First-principles data

Formula, Case, Theory, Remark, Result
symmetric Σ29 (423) [11-2] tilt boundary in fcc gold, -, r2SCAN, -, "radius of the largest interstitial hole, to the nearest nucleus 2.33 Å"
reaction SiCH3* → CH3* + Si* on Si-terminated ZrSi2(021) (axes c < a < b), -, r²SCAN+rVV10//rev-vdW-DF2, the same calculation in rev-vdW-DF2 missed its lab check, activation barrier from the adsorbed reactant 1.84 eV
bare a-Al2O3 surface, "reacted AlMe2Cl (split into C2H6Al (on Al and O) and Cl (on Al)), areal coverage of 0.90 per square nanometer", r²SCAN on r²SCAN+rVV10 geometries, "one small patch, and a learned potential made the glass; other products may be lower", shift of the vacuum level by the adsorbate (relative to the adsorbate-free surface) -0.54 eV
gas-phase dissociative electron attachment e⁻ + SnHEt3 → SnEt3⁻ + H, -, B2GP-PLYP-D3(BJ)//ωB97X-D3(BJ), not checked against measurements, thermochemical threshold energy at 0 K 1.53 eV
pristine AlN(10-10), "C atom (in CH3; bonded to 3 H, and to Al of the surface) of reacted AlMe3 (split into C2H6Al (on Al and N) and CH3 (on Al)), areal coverage of 1.08 per square nanometer", r²SCAN+rVV10, other products may be lower, shortest bond length C-H 1.09 Å; longest bond length C-H 1.10 Å; bond length C-Al (to the surface) 1.99 Å; height above the adsorbate-free surface's top heavy atom 2.0 Å
clean tungsten (110) surface, "tetrakis(dimethylamido)hafnium adsorbed on a full inhibitor layer of 1,2,4-triazole (bound by triazole → C2H3N3*; 2.7 per nm²), less one molecule per cell,, slab cell with a surface area of 1.48 nm²", transition-state theory on optB88-vdW//r²SCAN+rVV10, not checked against measurements; with estimated vibrations, Arrhenius activation energy of molecular desorption (250 °C) 1.89 eV; log10 of the rate constant of molecular desorption in s⁻¹ (150 °C) 1.2; log10 of the rate constant of molecular desorption in s⁻¹ (250 °C) 5.5; log10 of the rate constant of molecular desorption in s⁻¹ (350 °C) 8.4
reaction MoHCp(CO)3* → MoH(cyclo[CCHCHCHCH])(CO)3* + H* on Mo(110), -, harmonic transition-state theory on optB88-vdW//rev-vdW-DF2, the same calculation in rev-vdW-DF2 missed its lab check on barriers; a much lower path may exist; it probably has a faster way to split, "log10 of the forward rate constant in s⁻¹ (200 °C) -3.4; log10 of the forward rate constant in s⁻¹ (300 °C) -0.3; log10 of the forward rate constant in s⁻¹ (400 °C) 1.8; log10 of the backward rate constant in s⁻¹ (300 °C, per site at unit coverages) -2.8; log10 of the reaction probability per collision from the gas (300 °C) 0.0"
vacuum-separated Hf0.5Zr0.5O2 (001) slab containing 6 cation planes and constructed from the tetragonal structure (space group P42/nmc), "indices defined for lattice constants 3.6, 3.6, 5.2 Å, hafnium and zirconium occupying alternate planes, double-sided adsorption with 4 H2O per side in a 26 Å² cell", LDA on r²SCAN+rVV10 geometries, not checked against measurements, energy of the crystal that it was cut from relative to the bulk monoclinic (P21/c) phase 84.5 meV per cation